DFT results

When Ga$_{2}$AlAsP$_{4}$ [Amm2, orthorhombic] is calculated with r²SCAN, the density is 3.624 g/cm³, the mean distance to the nearest neighbour is 2.355 Å, the lattice constant a is 3.943 Å, the lattice constant b is 8.170 Å and the mean distance from the As site to its 4 nearest neighbours is 2.465 Å.
We ran r²SCAN on K6O2Te [P-31m] and found that its mean electron mass is 0.38 m_e.
We ran GW (G0W0@r2SCAN) on Cu$_{2}$CdSiS$_{2}$Se$_{2}$ [Fmm2, orthorhombic] (at 0.5 GPa) and found that its calculated smallest direct gap is 1.447 eV.
When chalcopyrite ZnSnAs$_{2}$ [I-42d, tetragonal] (-2.4% uniaxial strain along [001]) is calculated with vdW-DF2 (remark: doubtful: differences from other cells or methods may come from unequal k-meshes, smearings or other settings; without LO-TO splitting), the top optical phonon is 200 cm-1.